Calculated properties

Within HSE, CuHgInTe3 in P21 is found to have a formation energy of -0.4 eV per atom.